Q: What does DFT-PBEsol give for the (110) face of beta-PtAl (film thickness 8.6 Å)?
A: The E_vac − EF is 4.78 eV.

Q: What does hybrid DFT (HSE06) give for the (001) surface of CrNi2 in I4/mmm (10.7 Å film)?
A: The E_vac − EF is 4.25 eV.

Task: estimate the DFT (r2SCAN) result for a (11-20) film of TiAgIn (about 9 Å thick, with Hg for the outermost Ag).
Answer: E_vac − EF 4.38 eV

Task: estimate the DFT (r2SCAN) result for the (101) face of HfPd₅In₄ in P4/mmm, #123 (film thickness 9.7 Å).
Answer: E_vac − EF 4.49 eV

Task: estimate the DFT-PBEsol result for the (100) surface of Sn2HgBi2 in P-1 (13.2 Å film).
Answer: E_vac − EF 4.18 eV

Task: estimate the optB88-vdW result for the (100) surface of Fe3Ir in Pmmn (4.0 Å film).
Answer: E_vac − EF 4.99 eV

Task: estimate the hybrid DFT (HSE06) result for the (110) face of CaLaCuGa in F4̄3m, #216 (film thickness 7.7 Å).
Answer: E_vac − EF 3.25 eV

Q: What does WC give for the (001) face of Ba₂P in Fd3̄m, #227 (film thickness 13.1 Å)?
A: The E_vac − EF is 0.63 eV.

Task: estimate the hybrid DFT (HSE06) result for a (100) surface slab of HfTaSi (film thickness ~11 Å, plane indexed on the ordered lattice).
Answer: E_vac − EF 4.26 eV

Q: What does hybrid DFT (HSE06) give for the (110) face of PdAgZn₂ in Fm3̄m, #225 (film thickness 8.7 Å)?
A: The E_vac − EF is 4.62 eV.

Q: What does hybrid DFT (HSE06) give for Sb at the Te position (next to 2 Hf and 1 Pt) in a sheet of Hf₂PtSe₄Te₂ (1 out of 10) (remark: doubtful)?
A: The E_vac − EF is 4.54 eV.

Q: What does hybrid DFT (HSE06) give for the (001) face of fcc platinum (film thickness 9.8 Å)?
A: The E_vac − EF is 5.77 eV.
In the lab, Pt (Fm-3m) shows a work function of 5.4 eV.

Task: estimate the hybrid DFT (HSE06) result for the (001) surface of Pd5Al2 in C2/c (3.6 Å film).
Answer: E_vac − EF 4.36 eV

Q: What does DFT (LDA) give for the (010) face of TiW₃ in Immm, #71 (film thickness 6.6 Å)?
A: The E_vac − EF is 5.01 eV.

Q: What does DFT-PBEsol give for the (010) face of Au₂ZnAl₂ in Pmmn, #59 (film thickness 8.7 Å)?
A: The E_vac − EF is 4.58 eV.

Q: What does DFT (LDA) give for a 2D sheet of NbTe₅ in Cmcm, #63 (1 ML)?
A: The E_vac − EF is 4.38 eV.

Q: What does hybrid DFT (HSE06) give for a (001) surface slab of Sr₃AgIn (t_film ≈ 11 Å, surface ∥ parent {110}_tet)?
A: The E_vac − EF is 2.94 eV.

Task: estimate the MS-PBEl result for the (110) face of MgPtAgGa in F4̄3m, #216 (film thickness 6.7 Å).
Answer: E_vac − EF 4.25 eV

Task: estimate the vdW-DF2 result for the (100) face of LaFeSn₃ in I4mm, #107 (film thickness 9.3 Å).
Answer: E_vac − EF 4.31 eV

Task: estimate the r2SCAN+rVV10 result for the (010) face of V₃C in Pnma, #62 (film thickness 6.5 Å).
Answer: E_vac − EF 4.20 eV

Q: What does DFT (LDA) give for the (100) face of Nb₃Rh₇ in C2/m, #12 (film thickness 20.6 Å)?
A: The E_vac − EF is 4.36 eV.

Q: What does DFT (r2SCAN) give for the (100) face of Zn₂InAl₂ in I4/mmm, #139 (film thickness 9.9 Å)?
A: The E_vac − EF is 4.49 eV.

Task: estimate the DFT (LDA) result for the (110) surface of TaOsSb in F-43m (10.9 Å film).
Answer: E_vac − EF 4.58 eV

Q: What does MS0 give for the (100) surface of Pd2CuAl in I4/mmm (10.0 Å film)?
A: The E_vac − EF is 4.57 eV.

Task: estimate the DFT (r2SCAN) result for the (101̄0) face of Zr₆SiSb₂ in P6̄2m, #189 (film thickness 19.5 Å).
Answer: E_vac − EF 3.76 eV

Task: estimate the r2SCAN+SOC result for the (110) face of Ti₂W₂C₃ in C2/m, #12 (film thickness 8.7 Å).
Answer: E_vac − EF 3.26 eV

Task: estimate the DFT (r2SCAN) result for the (100) face of Ti₂RhSi₂ in P4/mbm, #127 (film thickness 9.1 Å).
Answer: E_vac − EF 4.17 eV

Q: What does BEEF-vdW give for the (100) face of Hf₃CoGa₃ in C2/m, #12 (film thickness 9.3 Å)?
A: The E_vac − EF is 4.03 eV.

Task: estimate the HISS result for a (100) film of Sc2ZrIn (about 13 Å thick ({110} on the underlying tetragonal axes)).
Answer: E_vac − EF 3.58 eV

Q: What does DFT-PBEsol give for the (10-11) surface of Co3Ge2 in R-3m (12.5 Å film)?
A: The E_vac − EF is 4.57 eV.

Task: estimate the hybrid DFT (HSE06) result for the (112̄0) face of Nb₄AlSiC₂ in P6̄m2, #187 (film thickness 6.3 Å).
Answer: E_vac − EF 3.76 eV

Q: What does hybrid DFT (HSE06) give for the (100) face of ZrCoPt₂ in I4/mmm, #139 (film thickness 7.8 Å)?
A: The E_vac − EF is 4.40 eV.